Q: What does r2SCAN+rVV10 give for delafossite CuGaO2 (#166) (gap: HSE06, wavelength: 290, thickness: 500)?
A: The theoretical Kane energy at the minimum direct band gap is 0.00 eV.

Q: What does r²SCAN give for trigonal Li4 Mg2 N2 O1 (#164) (gap: HSE06, wavelength: 589, thickness: 500)?
A: The theoretical Kane energy at the minimum direct band gap is 4.78 eV.

Task: estimate the r²SCAN result for orthorhombic In1 Mg3 Sb3 (#20).
Answer: theoretical Kane energy at the minimum direct band gap 1.98 eV and theoretical blueshift of the optical absorption onset from the electronic band gap 0.11 eV

Q: What does r2SCAN+rVV10 give for orthorhombic Au1 Cs1 S1 (#63)?
A: The theoretical Kane energy at the minimum direct band gap is 1.21 eV.

Task: estimate the r2SCAN+rVV10 result for orthorhombic Ge3 Li2 N4 O1 (#29).
Answer: theoretical Kane energy at the minimum direct band gap 2.56 eV

Q: What does r²SCAN give for orthorhombic Cd1 Cs1 Sc1 Se3 (#63)?
A: The theoretical Kane energy at the minimum direct band gap is 0.46 eV.

Task: estimate the r2SCAN+rVV10 result for orthorhombic Ca1 Si1 Sr1 (#62).
Answer: theoretical Kane energy at the minimum direct band gap 2.04 eV and theoretical blueshift of the optical absorption onset from the electronic band gap 0.06 eV

Task: estimate the r2SCAN+rVV10 result for monoclinic Cl2 Nb1 S2 (#12).
Answer: theoretical Kane energy at the minimum direct band gap 0.00 eV and theoretical blueshift of the optical absorption onset from the electronic band gap 0.60 eV

Task: estimate the r²SCAN result for tetragonal Ba1 N4 Na2 Ti2 (#142).
Answer: theoretical Kane energy at the minimum direct band gap 0.00 eV

Task: estimate the r²SCAN result for tetragonal KCdF3 (gap: HSE06, wavelength: 589, thickness: 500).
Answer: theoretical Kane energy at the minimum direct band gap 0.00 eV

Task: estimate the r2SCAN+rVV10 result for orthorhombic ordered CaHf0.5Ti0.5N2 (#25).
Answer: theoretical Kane energy at the minimum direct band gap 0.72 eV

Task: estimate the r²SCAN result for zinc-blende GaP (F-43m).
Answer: theoretical Kane energy at the minimum direct band gap 16.88 eV and theoretical blueshift of the optical absorption onset from the electronic band gap 0.58 eV

Q: What does r²SCAN give for baddeleyite-type TiO2 (P21/c) (gap: G0W0, wavelength: 315, thickness: 500)?
A: The theoretical Kane energy at the minimum direct band gap is 0.38 eV.

Q: What does r²SCAN give for trigonal Bi1 Ge1 O6 Sb1 (#149) (gap: HSE06, wavelength: 589, thickness: 500)?
A: The theoretical Kane energy at the minimum direct band gap is 2.52 eV.

Q: What does r²SCAN give for rock-salt SrO (Fm-3m)?
A: The theoretical Kane energy at the minimum direct band gap is 2.12 eV.

Task: estimate the r2SCAN+rVV10 result for hexagonal Cs1 S3 Ta1 (#186).
Answer: theoretical Kane energy at the minimum direct band gap 0.00 eV

Q: What does r2SCAN+rVV10 give for Rb2HgCl4 (P4/mmm)?
A: The theoretical Kane energy at the minimum direct band gap is 0.00 eV.

Task: estimate the r²SCAN result for cubic Ca2 H6 Zn1 (#225).
Answer: theoretical Kane energy at the minimum direct band gap 0.00 eV and theoretical blueshift of the optical absorption onset from the electronic band gap 0.86 eV

Q: What does r²SCAN give for monoclinic Cd3 O10 Se3 (#4)?
A: The theoretical Kane energy at the minimum direct band gap is 0.02 eV.

Task: estimate the r2SCAN+D4 result for orthorhombic ordered W0.5Mo0.5Se2 (#51).
Answer: theoretical Kane energy at the minimum direct band gap 0.23 eV and theoretical blueshift of the optical absorption onset from the electronic band gap 0.45 eV

Q: What does r2SCAN+rVV10 give for orthorhombic Ge1 Se1 (#36)?
A: The theoretical Kane energy at the minimum direct band gap is 0.14 eV.

Q: What does r2SCAN+rVV10 give for hexagonal ordered NaZnAs0.5P0.5 (#187)?
A: The theoretical Kane energy at the minimum direct band gap is 6.42 eV.

Task: estimate the r2SCAN+rVV10 result for wurtzite-derived Mg2SbN3 (gap: HSE06, wavelength: 589, thickness: 500).
Answer: theoretical Kane energy at the minimum direct band gap 0.60 eV

Q: What does r2SCAN+rVV10 give for monoclinic F3 P4 Rb3 (#10)?
A: The theoretical Kane energy at the minimum direct band gap is 2.20 eV.

Task: estimate the r2SCAN+rVV10 result for K3Cu3Ta2S8 (C2/c).
Answer: theoretical Kane energy at the minimum direct band gap 0.00 eV

Task: estimate the r2SCAN+rVV10 result for RbMgSb (P4/nmm).
Answer: theoretical Kane energy at the minimum direct band gap 0.00 eV and theoretical blueshift of the optical absorption onset from the electronic band gap 0.39 eV

Q: What does r2SCAN+rVV10 give for double perovskite Cs2CuSbCl6?
A: The theoretical Kane energy at the minimum direct band gap is 1.03 eV.

Q: What does r2SCAN+rVV10 give for TiS3 (P21/m)?
A: The theoretical Kane energy at the minimum direct band gap is 0.00 eV and the theoretical blueshift of the optical absorption onset from the electronic band gap is 0.56 eV.

Task: estimate the GGA-PBEsol result for tetragonal Cs2 F5 O1 V1 (#107) (gap: HSE06, wavelength: 589, thickness: 500).
Answer: theoretical Kane energy at the minimum direct band gap 0.00 eV

Q: What does r2SCAN+rVV10 give for K4HgP2 (R-3m)?
A: The theoretical Kane energy at the minimum direct band gap is 0.00 eV and the theoretical blueshift of the optical absorption onset from the electronic band gap is 0.63 eV.

Q: What does r²SCAN give for CaAl2C2 (P-3m1)?
A: The theoretical Kane energy at the minimum direct band gap is 0.52 eV.

Q: What does r2SCAN+rVV10 give for sulvanite-type Cu3TaS4 (P-43m)?
A: The theoretical Kane energy at the minimum direct band gap is 0.03 eV.